Computed values

DFT (PBEsol) run on tetragonal Ca4ZrPd5 (P4/mmm) finished: formation enthalpy = -0.64 eV atom⁻¹
vdW-DF run on (110)-oriented tetragonal Rh5Pd surface (P4/mmm), 5.7 Å film finished: theoretical energy gap = 0.00 eV
HISS run on Hf4NO (P21/c) finished: density of states within about 0.4 eV of the Fermi energy = 0.308 states/eV per atom
DFT (PBEsol) run on Cs2K4I5Br (Amm2) finished: me* = 0.35 m0
hybrid DFT (HSE06) run on InVO4-V, As substitutional on O (2-fold site), 1 in 16 finished: ΔE_sub = 3.35 eV
DFT (PBEsol) run on rhombohedral TiPd4Al3 (R-3m), Zn substitutional on Al (site 1 of 2), 1 in 12 finished: ΔE_sub = 0.59 eV
hybrid DFT (HSE06) run on MgCd2Te3 (Cmc21) finished: length of lattice vector a = 4.621 Å, b-axis length = 23.96 Å, c-axis lattice parameter = 7.550 Å, crystal density = 5.022 g/cc, average distance from each atom to its closest neighbor = 2.813 Å, shortest nearest-neighbor distance = 2.797 Å
r²SCAN+D3(BJ) run on rhombohedral GaS (R-3m), Te substitutional on S, 1 in 26 finished: length of lattice vector a = 3.605 Å, c-axis lattice parameter = 23.47 Å, average distance from the dopant site to its 3 nearest neighbors = 2.597 Å, ΔV_atom/V_atom = 1.966 %
r²SCAN+rVV10 run on (110)-oriented tetragonal TiPd surface (P4/mmm), 3.9 Å film finished: density of states within about 0.2 eV of the Fermi energy = 1.656 states/eV per atom
DFT (LDA) run on monoclinic TiSn2PtS8 (P2/m), neutral interstitial H atom, 24-atom cell (remark: doubtful: it relaxed to a cell whose proportions differ from the given one's by over 8%) finished: density of states within about 0.4 eV of the Fermi energy = 0.181 states/eV per atom
HSEsol run on tetragonal Ti4IrAu (P4/mmm), Pt substitutional on Ir, 1 in 4 finished: density of states within about 0.4 eV of the Fermi energy = 0.351 states/eV per atom
DFT (r2SCAN) run on (110)-oriented cubic HgSnBi2 surface (Fm-3m), 13.5 Å film (remark: doubtful) finished: density of states within about 0.2 eV of the Fermi energy = 0.415 states/eV per atom
DFT (PBEsol) run on (100)-oriented monoclinic Zn2SiF8 surface (C2/m), 8.7 Å film finished: electron affinity = 4.30 eV
PET-OMat-S (machine-learned potential) run on tetragonal Cr4Fe5 (I4/mmm) finished: lowest optical-branch frequency at the BZ center (negative for an imaginary mode) = 139.4 cm⁻¹
DFT (LDA) run on Sc6Sb2P (P-62m) finished: formation enthalpy = -0.96 eV atom⁻¹
AK13 run on ZnSnSb2 (I-42d), V substituting for Sn, 1 in 8 (remark: doubtful: the moment doesn't fit the electron count, so bands are partly filled on this k-mesh) finished: net μ_spin per cell = 1.75 Bohr magnetons, maximum atom-resolved spin moment = 2.364 Bohr magnetons
HSEsol run on (001)-oriented monoclinic AgAl surface (P21/m), 19.9 Å film (remark: doubtful: it includes the strain energy of another functional's geometry) finished: specific surface energy = 1.09 J m⁻²
DFT (r2SCAN) run on rhombohedral Ca3La2 (R-3m) finished: length of lattice vector a = 3.842 Å, c-axis lattice parameter = 48.00 Å
HLE16 run on monoclinic Pd2GeO6 (C2/m) finished: me* = 1.27 m0
DFT (r2SCAN) run on rhombohedral AuSn2Sb (R3m), neutral vacancy on the Au sublattice, 28-atom cell finished: density of states within about 0.4 eV of the Fermi energy = 0.467 states/eV per atom
r²SCAN+D3(BJ) run on CuPtSb (Cmce), (001) surface, 12.9 Å film finished: work function = 4.74 eV
DFT (PBEsol) run on orthorhombic CaCuO2 (Cmmm) finished: density of states within about 0.4 eV of the Fermi energy = 0.187 states/eV per atom, Hill shear modulus = 70.96 GPa, aggregate Young's modulus Y (VRH) = 181.0 GPa, Poisson's ratio (Voigt–Reuss–Hill average) = 0.276, speed of sound (longitudinal, polycrystalline) = 6.834 km/s, transverse sound velocity vt of the polycrystalline aggregate = 3.803 km/s
HISS run on trigonal WTi5C4Si2 (P3m1), neutral vacancy on the Ti sublattice (site 3 of 5), 48-atom cell finished: density of states within about 0.4 eV of the Fermi energy = 0.196 states/eV per atom
r²SCAN+SOC run on (100)-oriented tetragonal Rh2Pt surface (I4/mmm), 4.1 Å film finished: density of states within about 0.2 eV of the Fermi energy = 1.770 states/eV per atom
HSEsol run on (110)-oriented tetragonal MnFe3CoNi surface (P4mm), 6.9 Å film (remark: doubtful) finished: work function = 4.56 eV
DFT (LDA) run on Nb4N5 (I4/m), (110) surface, 14.5 Å film (remark: doubtful: it includes the strain energy of another functional's geometry) finished: specific surface energy = 2.72 J m⁻²
PET-OMat-S (machine-learned potential) run on (110)-oriented Heusler TiFe2Ga surface, 4.1 Å film finished: specific surface energy = 1.85 J m⁻²
HSE06+D3(BJ) run on Ta2Pt2Se5Te3 (P3m1), neutral Li interstitial, 36-atom cell, from the pure elements (remark: doubtful: it includes the strain energy of another functional's geometry) finished: E_f = -1.59 eV
DFT (r2SCAN) run on (11-20)-oriented trigonal La3Bi2S surface (P-3m1), 6.7 Å film finished: average distance from each atom to its closest neighbor = 3.076 Å, film thickness measured between the outermost atomic centers = 5.006 Å, shortest nearest-neighbor distance = 2.865 Å
HSE06+D3 run on trigonal GeGaSbSe (P3m1) finished: length of lattice vector a = 3.962 Å, c-axis lattice parameter = 8.454 Å, crystal density = 4.956 g/cc, average distance from each atom to its closest neighbor = 2.500 Å, average layer spacing d_avg = 8.454 Å
DFT (r2SCAN) run on monoclinic Co3Sn2 (C2/m) finished: length of lattice vector a = 9.189 Å, b-axis length = 5.301 Å, c-axis lattice parameter = 7.162 Å
vdW-DF-cx run on trigonal CsSrSbBr6 (P312), neutral Sb antisite on the Br site, 27-atom cell finished: net μ_spin per cell = 2 Bohr magnetons, maximum atom-resolved spin moment = 1.680 Bohr magnetons